We ran ωB97M-V/SMD//B3LYP-D4 on the oxidative reaction of H2O2 with the Si–H bond of Si(SiH3)(SnH3)(OH)–H (a molecular model of SiGeSn) in aqueous medium (3 further explicit waters, etchant at 1 mol/L, one-step oxidation) (remark: this method missed its lab check; probably too high, as this functional overestimates saddles with a long O-O bond) and found that its electronic energy of the transition state relative to the separated reactants (Si-O forms, H-O forms, Si-H breaks, O-O breaks and 3 H transfers) is 116.3 kJ/mol.

We ran ωB97M-V/SMD//B3LYP-D4 on the oxidative reaction of H2O2 with the Ge–H bond of GeH(SiH3)2–H (a molecular model of SiGe) in aqueous medium (3 further explicit waters, etchant at 1 mol/L, one-step oxidation) (remark: this method missed its lab check; probably too high, as this functional overestimates saddles with a long O-O bond) and found that its electronic energy of the transition state relative to the separated reactants (Ge-O forms, H-O forms, Ge-H breaks, O-O breaks and 4 H transfers) is 123.8 kJ/mol.